crystal  system  theory  remark  net number of W atoms deposited per unit area per cycle at 300 °C [atoms/nm²]  net number of W atoms deposited per unit area per cycle at 400 °C [atoms/nm²]
thermal ALD of W on W(110) from WO2Cl2, then CO  doses: 10 Pa for 2 s then 100 Pa for 10 s, with 5 s purges  a mean-field microkinetic model on r²SCAN+rVV10//rev-vdW-DF2 (worse than guessing on published processes)  this model missed its lab check; saturation is unsure, as dense layers rebuild the surface; no growth of W, with solid C favoured; that may be false, as this functional puts deposition too far uphill  0.00  0.065